{"formula": "Mn5O9F", "sg": "P1", "case": "at 600 K", "xc": "r2SCAN+U+rVV10", "median mean free path of heat-carrying phonons [nm]": 28, "median heat-carrier speed [km s⁻¹]": 4.9, "median relaxation time of heat-carrying phonons [ps]": 5.7}
{"formula": "CuPtRhS4 (copper platinum rhodium sulfide)", "sg": "Imma", "case": "temp. 600 K", "xc": "r2SCAN meta-GGA", "cubic-to-harmonic force ratio in percent at classical thermal displacements": 20, "% of heat-carrying phonon scattering from 4ph processes": 17, "coherences' conductivity κ_C as a percentage of total lattice thermal conductivity": 3}